First-principles data

r2SCAN run on tetragonal CuBaSeF in P4/nmm, no. 129 finished: mass density = 6.07 g/cc
r2SCAN run on tetragonal In₂PdTi₃ in P4/mmm, no. 123 finished: magnetic moment = 0.00 μB/atom
r2SCAN+rVV10 run on triclinic C₁₅H₂₀O₃ in P1̄, no. 2 finished: ΔE(VB1–VB2) = 0.21 eV
r2SCAN run on monoclinic PtGe in C2/m, no. 12 finished: Im ε_inter at ħω = 0.5 eV = 43, Im ε_inter at ħω = 0.75 eV = 41, Im ε_inter at ħω = 1 eV = 45, Im ε_inter at ħω = 1.25 eV = 27, Im ε_inter at ħω = 1.5 eV = 23, Im ε_inter at ħω = 2 eV = 19